formula; space group; theory; result
rhombohedral SrCa₂Pd₇B₂; R3̄m; r2SCAN; "mean Bader basin volume V_Bader of Sr 16.4 Å3; mean Bader basin volume V_Bader of Ca 14.4 Å3; mean Bader basin volume V_Bader of Pd 20.4 Å3; mean Bader basin volume V_Bader of B 7.6 Å3"
AgSO3F; C2/m; r²SCAN+rVV10; "mean Bader basin volume V_Bader of Ag 20.2 Å3; mean Bader basin volume V_Bader of S 3.6 Å3; mean Bader basin volume V_Bader of O 14.9 Å3; mean Bader basin volume V_Bader of F 13.1 Å3"
LiAg3Br4; I-42m; r²SCAN+rVV10; "mean Bader basin volume V_Bader of Li 3.8 Å3; mean Bader basin volume V_Bader of Ag 24.8 Å3; mean Bader basin volume V_Bader of Br 36.8 Å3"
orthorhombic La₂Ir₂Al; Immm; r2SCAN; "mean Bader basin volume V_Bader of La 21.7 Å3; mean Bader basin volume V_Bader of Ir 28.7 Å3; mean Bader basin volume V_Bader of Al 11.1 Å3"
hexagonal Hf₃GeN₂; P6₃/mmc; r2SCAN; "mean Bader basin volume V_Bader of Hf 12.7 Å3; mean Bader basin volume V_Bader of Ge 21.6 Å3; mean Bader basin volume V_Bader of N 11.9 Å3"
trigonal Co₂AlSi₂; P3̄m1; r2SCAN; "mean Bader basin volume V_Bader of Co 14.7 Å3; mean Bader basin volume V_Bader of Al 4.7 Å3; mean Bader basin volume V_Bader of Si 13.1 Å3"
cubic CoAlCr₄S₈; F4̄3m; r2SCAN; "mean Bader basin volume V_Bader of Co 13.8 Å3; mean Bader basin volume V_Bader of Al 5.5 Å3; mean Bader basin volume V_Bader of Cr 9.6 Å3; mean Bader basin volume V_Bader of S 23.5 Å3"
CuTi2O5; C2/c; r²SCAN+U; "mean Bader basin volume V_Bader of Cu 9.1 Å3; mean Bader basin volume V_Bader of Ti 7.0 Å3; mean Bader basin volume V_Bader of O 12.4 Å3"